Simulation summary

At the DFT (r2SCAN) level, amorphous Si87Zn13 oxide (remark: a learned potential made the glass) shows a dielectric constant κ (static) of 4.40. At the DFT (r2SCAN) level, amorphous Zr73Sr27 oxynitride with 27% N (remark: a learned potential made the glass) shows a dielectric constant κ (static) of 22.2. At the DFT (r2SCAN) level, melt-quenched amorphous Si$_{0.75}$Ba$_{0.25}$O$_{0.949}$N$_{0.534}$ (remark: a learned potential made the glass) shows a dielectric constant κ (static) of 8.94. At the DFT (r2SCAN) level, melt-quenched amorphous 78.8SiO$_2$-21.2B$_2$O$_3$ (mol%) (remark: a learned potential made the glass) shows a dielectric constant κ (static) of 3.55.